clean (111) surface of platinum, surface Pt atom (bonded to 9 Pt, and to C of the adsorbate; 0.1 Å above the adsorbate-free surface's top heavy atom; one of 3 alike) beside the adsorbed product of the step Ru(dmbd)(CO)3 → Ru(dmbd)(CO)2* + CO* (dmbd = 2,3-dimethylbutadiene), θ = 0.94 nm⁻² / r2SCAN on r2SCAN+rVV10 geometries (remark: the program warned about the relaxation's electronic state; the product may have lower forms) / ground-state q_Bader(Pt): 0.03 e / QTAIM charge of Pt in the presence of the core hole, including the hole's charge: 0.09 e / max–min spread in initial-state Pt 4f7/2 chemical shifts among like atoms: 0.07 eV
one Pt atom on defect-free freestanding single-layer 1T-ZrS2, in its adsorbed configuration / r2SCAN+rVV10 / q_Bader(Pt): -0.16 e / local magnetic moment on the Pt atom from Hirshfeld partitioning: 0.00 Bohr magnetons / total spin moment M_tot: 0 Bohr magnetons / shortest platinum–sulfur distance: 2.32 angstrom / shortest platinum–zirconium distance: 2.86 angstrom
bare RuAl(110) surface, Pt atom (in C8H12Pt; bonded to 3 C, and to Al and 2 Ru of the surface) of reacted Pt(MeCp)Me3 (split into C8H12Pt (on Al and Ru), CH3 (on Al and Ru) and H (on Ru)), θ = 1.00 nm⁻² / r2SCAN on r2SCAN+rVV10 geometries (remark: other products may be lower) / ground-state q_Bader(Pt): -0.18 e / QTAIM charge of Pt in the presence of the core hole, including the hole's charge: -0.14 e / adsorbate's uptake of Bader electrons in response to core ionisation (overstates the charge transfer): 0.89
one Pt atom on free-standing pristine monolayer 1H-MoS2, at 2% biaxial tension, where it lands / r2SCAN+rVV10 / q_Bader(Pt): 0.09 e / local magnetic moment on the Pt atom from Hirshfeld partitioning: 0.00 Bohr magnetons / total spin moment M_tot: 0 Bohr magnetons / shortest platinum–sulfur distance: 2.29 angstrom / shortest platinum–molybdenum distance: 2.68 angstrom
single Pt atom on unsupported pristine single-layer graphene at 2% equibiaxial tensile strain, in its adsorbed configuration / r2SCAN+rVV10 / q_Bader(Pt): 0.04 e / local magnetic moment on the Pt atom from Hirshfeld partitioning: 0.00 Bohr magnetons / total spin moment M_tot: 0 Bohr magnetons / shortest platinum–carbon distance: 2.07 angstrom
CoSi2 (Fm-3m), Pt diffusing interstitially / DFT-r2SCAN / platinum Bader net charge in the minimum-energy state: -2.32 e / magnetic moment of the platinum atom in the minimum-energy configuration: 0.0 Bohr magnetons / relaxation volume in the lowest-energy state: 11.8 Å³ / shortest Pt–Si interatomic distance in the most stable configuration: 2.47 angstrom / shortest Pt–Co interatomic distance in the most stable configuration: 2.64 angstrom
one Pt atom on free-standing monolayer 1H-MoTe2 with one Te vacancy in the upper face, where it lands from above / r2SCAN+rVV10 / q_Bader(Pt): -0.62 e / local magnetic moment on the Pt atom from Hirshfeld partitioning: 0.00 Bohr magnetons / total spin moment M_tot: 0 Bohr magnetons / shortest platinum–molybdenum distance: 2.61 angstrom
Pt_Pd substitutional defect in amorphous Pd78Cu6Si16, avg. over sites / DFT-r2SCAN (remark: a learned potential made the glass) / q_Bader(Pt): -0.69 e / volume assigned to platinum by Bader partitioning of the charge density: 18.4 Å³ / magnetic moment on Pt: 0.0 Bohr magnetons / shortest Pt–X distance (X = any atom): 2.38 angstrom
Cu (Fm-3m), cleavage through a sheet of Pt on Cu sites in the (111) plane, 4.52 Pt per nm² or 1 per 4 primitive cells of the plane, neutral cell, cut between atomic planes 2.06 Å apart, with Pt on the relaxed surface after cleaving / DFT-r2SCAN / Pt Bader charge: -0.70 e / closest Pt-Cu contact: 2.527 angstrom / z(Pt) − z(topmost host atom): -0.02 angstrom
bare Pnma-NiSi(010) (shortest cell edge along b), Pt atom (in C8H13Pt; bonded to 7 C, and to Si of the surface) of reacted Pt(MeCp)Me3 (split into C8H13Pt (on Si) and CH3 (on Si)), θ = 0.89 nm⁻² / r2SCAN on r2SCAN+rVV10 geometries (remark: the thin slab distorts; the surface is metastable, as it has a lower form; other products may be lower) / ground-state q_Bader(Pt): -0.04 e / QTAIM charge of Pt in the presence of the core hole, including the hole's charge: 0.05 e / adsorbate's uptake of Bader electrons in response to core ionisation (overstates the charge transfer): 0.65
one Pt atom on free-standing monolayer 1H-TaS2 with O in place of one S of the upper face, where it lands from above / rev-vdW-DF2 / q_Bader(Pt): -0.28 e / local magnetic moment on the Pt atom from Hirshfeld partitioning: 0.00 Bohr magnetons / total spin moment M_tot: 0 Bohr magnetons / shortest platinum–sulfur distance: 2.22 angstrom / shortest platinum–tantalum distance: 2.52 angstrom
NiAl (Pm-3m), Pt_Al center / DFT-r2SCAN / Pt Bader charge: -1.49 e / magnetic moment on the Pt atom: 0.0 Bohr magnetons / Ω_rel: 2.8 Å³ / closest Pt-Ni contact: 2.60 angstrom / closest Pt-Al contact: 2.78 angstrom
α-quartz SiO2 (P3221), interstitial Pt, charge +2, atom: Pt with 4 O at 2.00 to 2.20 Å, part of the defect / DFT-r2SCAN / Pt Bader charge q (ground state): 0.91 e
MoSi2 (I4/mmm), Pt migration by the vacancy mechanism, on Si's site, paired with a vacancy of Si / DFT-r2SCAN / net Bader charge of the Pt atom in the transition state: -1.33 e / m_Pt at the TS: 0.0 Bohr magnetons / transition-state relaxation volume: 5.6 Å³ / shortest Pt–Si separation in the transition-state geometry: 2.41 angstrom / shortest Pt–Mo separation in the transition-state geometry: 2.66 angstrom
Ag (Fm-3m), Pt on Ag's site at the intrinsic stacking fault on (111) / r2SCAN (VASP) / QTAIM charge of Pt in the site adjacent to the fault plane: -0.5 e / d_min(Pt–Ag) at the site closest to the fault plane: 2.882 angstrom / off-center displacement of Pt at the site closest to the fault plane: 0.00 angstrom / Bader charge of Pt far from the fault: -0.5 e / smallest platinum–silver separation well away from the fault: 2.878 angstrom / Pt off-site displacement (far from the fault plane): 0.00 angstrom
additional platinum atom in the amorphous W2N matrix, starting positions at the largest voids, after relaxation, mean over sites / DFT-r2SCAN (remark: a learned potential made the glass) / Q_B(Pt), relaxed site: -0.92 e / Bader atomic volume of Pt in the relaxed resting position: 19.8 Å³ / magnetic moment of Pt at rest (not at a saddle point): 0.0 Bohr magnetons / first-neighbour distance of the Pt atom at its local energy minimum: 2.46 angstrom